DFT results

Formula	Symmetry	System	Functional	Result
Sc2InGaN4	Amm2, orthorhombic	-2.4% uniaxial strain along [100]	r²SCAN	calculated minimum direct band gap 2.369 eV
Y6Hg2AlIn3	I4mm, tetragonal	-	GGA-PBEsol	bulk modulus B 69 GPa
RbKO6	C2/m	-	r²SCAN	a-axis lattice constant 7.518 Å; b-axis lattice constant 5.486 Å; length of lattice vector c 6.591 Å; crystal density 2.697 g/cm³; mean nearest-neighbour distance 1.663 Å; β angle of the conventional unit cell 92.55 °
LiBeAs	P4/nmm	-3% biaxial strain in the (100) plane	GW (G0W0@PBE)	calculated energy band gap 1.3 eV